Calculated properties

According to r2SCAN meta-GGA, Ti6Pd7Al16 (#225) has a volume of 15.5 Å^3/atom.
In the lab, Ni3V2O8 (Cmce) shows a bulk modulus of 139 GPa (orthorhombic, kagome staircase, 298 K, third-order Birch-Murnaghan fit, hydrostatic data to 7.6 GPa, high-pressure powder XRD). According to r2SCAN+U, kagome-staircase nickel orthovanadate has an incompressibility of 142 GPa.
According to RPBE, the (10-11) surface of Ca2Rh3Si (R-3m) has a DFT (RPBE) adsorption energy for N* of -0.01 eV.
At the HSE06 hybrid DFT level, NiGeTeO6 (#149) shows a calculated VBM–CBM gap of 4.21 eV.
At the r2SCAN+rVV10 level, MgIn2N2 (#166) shows a theoretical density of 6.50 g/cm^3, a formation energy ΔEcp relative to the most competing phases of 2 meV per atom and a cohesive energy of 3.73 eV/atom.
In experiments on Ti2O3 (R-3c), the shear modulus is 94.5 GPa. At the r2SCAN meta-GGA level, corundum-type Ti2O3 (R-3c) shows a shear modulus G of 96 GPa and a Young's modulus of 254 GPa.
According to r2SCAN meta-GGA, Ni3AlO6 (#164) (remark: the magnetic order is undecided) has a largest local moment of 1.62 μB, a magnetization of 0.36 T, a magnitude of the spin polarisation of the Fermi-level density of states of 100 % and a FM stabilisation energy against the most favourable competing order of 1 meV per magnetic atom.
At the r2SCAN meta-GGA level, calcium orthogermanate (#142) shows an incompressibility of 152 GPa.
According to r2SCAN+rVV10, Sc3GeSe2 (Immm) has a ΔHf of -1.63 eV/atom.
According to r2SCAN meta-GGA, the PrPt5 (10-10) surface (#191) has an electron work function of 3.36 eV.
At the RPA, on RPBE's structures level, the Ca3Pd4Ge4 (001) surface (#71) shows a H adsorption energy (RPA) of -0.58 eV.
According to r2SCAN meta-GGA, La3PdCu5 (#189) has a theoretical density of 7.64 g/cm^3, a formation energy ΔEcp relative to the most competing phases of 106 meV per atom, a cohesive energy of 4.15 eV/atom and a DOS at the Fermi level of 0.58 per eV per atom.
According to RPBE, the Ru3Ir (0001) surface (#194) has a RPBE E_ads(H2O, molecular) of -0.18 eV.
According to r2SCAN+U, the Bi4Cu3V2O14 (001) surface (#2) has a surface energy γ of 0.59 J/m2.
At the r2SCAN+rVV10 level, thallium magnesium chloride (#62) shows a ΔHf of -1.84 eV/atom.
At the r2SCAN+U level, Co16GeO3(CO3)15 (#155) shows a shear modulus G of 59 GPa and a Young's modulus of 154 GPa.
According to r2SCAN meta-GGA, Ti2CuSi4 (Cmcm) has a theoretical density of 4.65 g/cm^3, a formation energy ΔEcp relative to the most competing phases of -6 meV per atom, a cohesive energy of 5.05 eV/atom and a DOS at the Fermi level of 0.31 per eV per atom.
Measurements on SrCl2 (Fm-3m) find a density of 3.05 g/cm³ (288 to 298 K) and a cohesive energy of 4.23 eV per atom (heats of formation). According to r2SCAN+rVV10, fluorite-type SrCl2 (Fm-3m) has a theoretical density of 3.14 g/cm^3 and a cohesive energy of 4.45 eV/atom.
At the r2SCAN meta-GGA level, Y8C3O2 (#12) shows a ΔHf of -1.27 eV/atom.
At the r2SCAN meta-GGA level, Sr24Hf3ZrO32 (#221) shows a theoretical density of 5.17 g/cm^3, a formation energy ΔEcp relative to the most competing phases of 23 meV per atom and a cohesive energy of 5.82 eV/atom.
According to r2SCAN meta-GGA, the (101) surface of chalcopyrite AgGaS2 (I-42d) has a surface energy γ of 0.47 J/m2.
At the GW (G0W0@r2SCAN) level, La2MgTiO6 (P21/c) (start: r²SCAN) shows a calculated VBM–CBM gap of 5.63 eV.
According to r2SCAN meta-GGA, a neutral vacancy on the copper sublattice in NdCu4Ag (#216) (remark: 4f moments left out) has a change in total cell magnetization due to one vacancy of 0.00 μB.
According to r2SCAN+rVV10, CaZnO2 (Pnma) has a magnetic moment per atom of 0.00 μ_B/atom.